Formula  Space group  Case  Theory  Remark  Result
OsAl  Pm-3m, No. 221  free-standing (110) slab, 1.48 nm thick,, 7 atomic layers  RPBE on rescaled r²SCAN geometries  not checked against measurements  excess energy over the bulk crystal (0 K) 0.261 eV/atom; excess energy per nominal surface area (0 K) 2.25 J/m²
Re  P63/mmc  free-standing 1.9 nm thick (10-11) film, 18 atomic layers, both faces Re-terminated and cut 0.35 Å above the next layer  PBEsol on rescaled r²SCAN geometries  not checked against measurements  excess energy over the bulk crystal (0 K) 0.357 eV/atom; excess energy per nominal surface area (0 K) 3.71 J/m²
Ta<sub>2</sub>Si  I4/mcm, No. 140  free-standing (101) slab, 1.76 nm thick,, 27 atomic layers, both faces Ta-terminated and cut 0.34 Å above the next Si layer  DFT-r2SCAN  not checked against measurements  excess energy over the bulk crystal (0 K) 0.313 eV/atom; excess energy per nominal surface area (0 K) 2.75 J/m²
TaN  Fm-3m  free-standing 0.47 nm thick (110) film, 3 atomic layers  RPBE on rescaled r²SCAN geometries  not checked against measurements  excess energy over the bulk crystal (0 K) 0.498 eV/atom; excess energy per nominal surface area (0 K) 1.72 J/m²
PdSi  Pnma, No. 62  freestanding 0.61-nm-diameter nanowire oriented along the [001] direction, 12 atoms per repeat, as Pd6Si6  RPBE on rescaled r²SCAN geometries  not checked against measurements  excess energy over the bulk crystal (0 K) 0.780 eV/atom; excess energy per nominal surface area (0 K) 1.25 J/m²
CuAl<sub>2</sub>  I4/mcm, No. 140  free-standing (110) slab, 4.8 nm thick,, 45 atomic layers, both faces Al-terminated and cut 1.35 Å above the next Al layer  DFT-r2SCAN  not checked against measurements  excess energy over the bulk crystal (0 K, surplus atoms referred to Al metal) 0.042 eV/atom; excess energy per nominal surface area (0 K, surplus atoms referred to Al metal) 1.12 J/m²
NiAl  Pm-3m, No. 221  freestanding 1.94-nm-diameter nanowire oriented along the [110] direction, 102 atoms per repeat, as Al51Ni51  DFT-r2SCAN  not checked against measurements  excess energy over the bulk crystal (0 K) 0.342 eV/atom; excess energy per nominal surface area (0 K) 2.27 J/m²
OsSi  Pm-3m  free-standing 1.03 nm thick (100) film, 7 atomic layers, both faces Si-terminated  DFT-r2SCAN  not checked against measurements; magnetic here, unlike the bulk, perhaps spuriously  excess energy over the bulk crystal (0 K, surplus atoms referred to diamond Si) 0.358 eV/atom; excess energy per nominal surface area (0 K, surplus atoms referred to diamond Si) 2.33 J/m²
W<sub>2</sub>N  I4<sub>1</sub>/amd, No. 141  free-standing (100) slab, 0.43 nm thick,, 2 atomic layers  DFT-r2SCAN  not checked against measurements  excess energy over the bulk crystal (0 K) 0.680 eV/atom; excess energy per nominal surface area (0 K) 1.94 J/m²
Nb<sub>3</sub>Al  Pm-3n, No. 223  freestanding 0.63-nm-diameter nanowire oriented along the [111] direction, 16 atoms per repeat, as Al4Nb12  DFT-r2SCAN  not checked against measurements; partly reconstructed from the ideal cut; magnetic here, unlike the bulk, perhaps spuriously  excess energy over the bulk crystal (0 K) 1.687 eV/atom; excess energy per nominal surface area (0 K) 2.42 J/m²
TiSi<sub>2</sub>  Fddd, No. 70  free-standing (010) slab, 3.09 nm thick,, with a the shortest axis and c the longest, 45 atomic layers, both faces Si-terminated and cut 0.72 Å above the next Ti layer  PBEsol on rescaled r²SCAN geometries  not checked against measurements  excess energy over the bulk crystal (0 K) 0.122 eV/atom; excess energy per nominal surface area (0 K) 2.18 J/m²
HfSi<sub>2</sub>  Cmcm, No. 63  free-standing (110) slab, 1.18 nm thick,, 20 atomic layers, both faces Si-terminated and cut 0.38 Å above the next Si layer  PBEsol on rescaled r²SCAN geometries  not checked against measurements  excess energy over the bulk crystal (0 K, surplus atoms referred to diamond Si) 0.293 eV/atom; excess energy per nominal surface area (0 K, surplus atoms referred to diamond Si) 1.74 J/m²